First-principles data

Calculations on AgIrCa3 [Fmmm, No. 69] with DFT-r2SCAN yield a calculated band gap Eg of 0.00 eV.